{"compound": "amorphous In-Ga-Zn-O (In:Ga:Zn = 1:4:1)", "system": "Ga atom (neighbours O at 1.86, 1.88, 2.14, 2.14 and 2.33 Å; nearest metal Ga at 2.68 Å; 3.41 Å from the defect) at an O vacancy holding one H (charge 0; as H on metal; the missing O was bonded to 2 Ga; nearest metals Ga at 1.8 Å, Ga at 2.5 Å, Zn at 2.7 Å, Ga at 2.8 Å and Zn at 3.0 Å)", "method": "LAK on r²SCAN geometries", "remark": "not checked against measurements; a learned potential made the glass; the isotropic part lacks core polarization; this form is never the stable one in HSE06", "isotropic component of the ⁶⁹Ga hyperfine coupling tensor [MHz]": 539, "smallest-magnitude principal component of the ⁶⁹Ga HFC tensor [MHz]": 511, "principal value of A(⁶⁹Ga) with the second-largest magnitude [MHz]": 516, "⁶⁹Ga hyperfine coupling Azz (largest-magnitude principal value) [MHz]": 591}
{"compound": "non-crystalline InGaZnO4", "system": "O atom (bonded to 1 In, 2 Ga and 1 Zn; 2.78 Å from the defect) at interstitial H (charge -1; as a hydroxyl; nearest metals Zn at 2.3 Å, Ga at 2.3 Å, In at 2.6 Å, Ga at 2.7 Å and Ga at 3.2 Å)", "method": "HSE06 on r²SCAN geometries", "remark": "such values missed their lab check; a learned potential made the glass; it may ionize in a larger cell; metals trap two of the electrons, and in HSE06 such forms are almost never as stable as charge +1; includes a lasting rearrangement of the glass", "¹⁷O quadrupolar coupling constant C_Q [MHz]": -2.01}
{"compound": "H2O adsorbed on Mo(110)", "method": "r²SCAN+rVV10//rev-vdW-DF2", "remark": "the same calculation in rev-vdW-DF2 missed its lab check", "chemisorption or physisorption energy (negative if bound) [eV]": -0.79}
{"compound": "bare m-HfO2(-111) surface", "system": "ordered monolayer of the sulfonic acid C4H10O3S (R-SO3H → RSO3* + H*, R = butyl, H* on a surface anion), coverage 4.58 molecules nm⁻², 2 per surface cell", "method": "BEEF-vdW on rev-vdW-DF2 geometries", "remark": "not checked against measurements", "grafting energy per molecule from the vapour onto the ungrafted surface (favourable when negative) [eV]": -2.05}
{"compound": "α-quartz SiO2(0001) with 9.7 OH per nm² before adsorption, all in geminal Si(OH)2 pairs, after taking up 2.8 HF per nm²", "system": "removal of one surface atom as H2O(g), simulation cell with a 1.44 nm² cross-section parallel to the surface", "method": "rev-vdW-DF2//r²SCAN+rVV10", "remark": "not checked against measurements; an upper bound", "removal energy at the easiest site found, with any ligands taken from the surface [eV]": 0.59}
{"compound": "gallium mononitride", "system": "V_Ga–F_i complex, q = +1, S = 3/2, approximately C_3v symmetry", "method": "PBEsol on HSE06 geometries", "remark": "a state with opposed spins is lower; the ground state is unsure", "sum of F atomic spin populations [electrons]": 0.08, "sum of Ga atomic spin populations [electrons]": 0.03, "sum of N atomic spin populations [electrons]": 2.89}
{"compound": "bare (0001)-oriented ruthenium surface", "system": "C atom (bonded to 3 H and N; one of 8 alike) of intact adsorbed Zr(NMe2)4, adsorbate coverage of 0.99 per nm²", "method": "RPBE ΔSCF on r²SCAN+rVV10 geometries", "remark": "not checked against measurements", "C 1s binding energy shift relative to C bonded to 3 H and N in gas-phase Zr(NMe2)4, with the work function of the adsorbate-free surface added [eV]": -0.60}
{"compound": "formation of Ni(CH3N(CH2)CH2CH(CH3)O)(dmap) and H2 from Ni(dmap)2 and atomic hydrogen by gas-phase abstraction", "system": "dmap: 1-dimethylamino-2-propoxide", "method": "r²SCAN-D4//ωB97X-D3(BJ)", "remark": "the same calculation in ωB97M-V missed its lab check on activation energies; spin-contaminated", "enthalpic barrier at 298 K from infinitely separated reactants along the doublet reaction path [kJ/mol]": -7.9}
{"compound": "unsupported (010) nanosheet comprising 6 cationic layers of m-ZrO2 (P21/c)", "system": "each surface carrying 3 added H2O per 27 Å²", "method": "HSE06 on r²SCAN+rVV10 geometries", "remark": "not checked against measurements; some molecules are loosely bound and turn easily; sensitive to the arrangement of H", "abs. face-to-face vacuum-level offset [eV]": 0.02, "ionisation energy minus that of the adsorbate-free film (taken from the bulk valence band edge, mean of both sides) [eV]": -2.30}
{"compound": "Al(N(CH3)2)2Br* → Al(N(CH3)2)Br* + N(CH3)2* on the Al-terminated Al3Ta(110) surface", "method": "harmonic transition-state theory on optB88-vdW//rev-vdW-DF2", "remark": "the same calculation in rev-vdW-DF2 missed its lab check on barriers", "log10(kf/s⁻¹) at 200 °C": 2.9, "log10(kf/s⁻¹) at 300 °C": 4.7, "log10(kf/s⁻¹) at 400 °C": 6.0, "log₁₀(k_−1/s⁻¹), reverse step, per site with θ = 1 for each reacting adsorbate, T = 300 °C": 7.2, "log10 of the reactive uptake coefficient per gas-surface collision at T = 300 °C": 0.0}
{"compound": "polar orthorhombic (Pca21) ZrO2 with Mg on 3.12% of the cation sites and compensating vacancies on 1.56% of the O sites", "system": "(111) film at +3% biaxial strain, one quasi-random Zr31MgO63 cell", "method": "r²SCAN+rVV10", "remark": "the polar phase is strongly distorted", "effective coordination number (ECN) of Mg": 5.1, "average bond length lav of Mg [Å]": 2.115, "effective coordination number (ECN) of Zr": 6.4, "average bond length lav of Zr [Å]": 2.149, "effective coordination number (ECN) of O": 3.3, "average bond length lav of O [Å]": 2.150}
{"compound": "β-Si3N4(0001) with 6.0 NH2 and 6.0 NH per nm²", "system": "band of the antisymmetric C-H stretch of CH3 bonded to O (5 modes per cell) at the reacting site after the step N-H* + Hf(OMe)4 → N-Hf(OMe)3* + MeOH, 1.5 nm² cell", "method": "rev-vdW-DF2", "remark": "such values missed their lab check in r2SCAN+rVV10; the product may have lower forms", "intensity-weighted band centre (harmonic) [cm-1]": 2906}
{"compound": "SiH(NMe2)3 adsorbed on Si(100)-(2×1), with one NH2 and one H on each dimer, and every NH2 on the same side of the row", "system": "adsorbed without dissociation, 0.85/nm²", "method": "ωB97M-V//r²SCAN+rVV10", "remark": "not checked against measurements", "E_slab+ads − E_slab − E_ads,free [eV]": -0.74}
{"compound": "gaseous IrCp(CNMe)", "system": "name: (cyclopentadienyl)(methyl isocyanide)iridium", "method": "binary-encounter-Bethe (BEB) theory on Hartree-Fock orbitals with an ωB97M-V threshold", "remark": "not checked against measurements; Hartree-Fock's electronic state may differ from DFT's; a ground state's spin is unsure", "total electron ionization (EI) cross-section maximum [Å²]": 23.9, "E(σ_max) for electron-impact ionization [eV]": 73}
{"compound": "interstitial F at the metastable form of the coincidence interface of Si-terminated NiSi2(111) with O-terminated α-quartz SiO2(0001)", "system": "A = 0.88 nm² per solute, coincidence lattice of 7:4 surface meshes, azimuthal rotation 19.1°, SiO2 strained by 2.4% and 2.4%", "method": "RPBE", "remark": "the same calculation in r2SCAN missed its lab check; an idealized interface, with no sites tried inside the SiO2; the partner has distorted; the clean interface may be only metastable; the fracture surfaces are metastable; the conductor would break within itself first; the bare oxygen-rich face may have a lower form", "change in ideal work of separation per segregant atom, Rice-Wang thermodynamic model, segregant on the NiSi2 fracture surface (negative if embrittling) [eV]": -0.41}
{"compound": "Ni2In3", "space_group": "P-3m1, trigonal", "method": "LAK", "remark": "not checked against measurements", "specific Sharvin conductance, (0001) plane [×10¹⁵ S/m²]": 0.406, "specific Sharvin conductance, (10-10) plane [×10¹⁵ S/m²]": 0.528, "specific Sharvin conductance, (11-20) plane [×10¹⁵ S/m²]": 0.517, "specific Sharvin conductance, (10-11) plane [×10¹⁵ S/m²]": 0.499, "mean ballistic G/A, averaged over all planes [×10¹⁵ S/m²]": 0.489}